DFT results

tetragonal Ti₂CN in I4₁/amd, substitutional Os impurity at the Ti site, alloy with an ordered atomic arrangement
functional: r²SCAN
q_Bader(Os): 0.97 e
Os site moment, m(Os): 0 μ_B
Ω_rel: 0.2 Å³
minimum Os-C distance: 2.06 Å
minimum Os-N distance: 2.16 Å